Simulation summary

crystal; system; method; remark; log10 of the uptake rate ratio of W(110) to SiO2 at 250 °C; log10 of the uptake rate ratio of W(110) to SiO2 at 400 °C
clean W(110) vs. amorphous SiO2 with 4.1 OH/nm²; "initial uptake of MoCl5 after the inhibitor dichlorodimethylsilane (100 Pa; a full layer wherever it stays), gas-phase precursor at a pressure of 10 Pa"; transition-state theory on optB88-vdW//r2SCAN+rVV10 (no better than guessing on published processes); "r2SCAN+rVV10 missed its lab check on sticking probabilities; first steps on ideal surfaces, not a film's selectivity; one patch of a glass that a learned potential made; the slab has a lower form; this approach missed its lab check on selectivity; uptake on SiO2 may be too low; uptake on W(110) may be too high"; 0.0; 10.7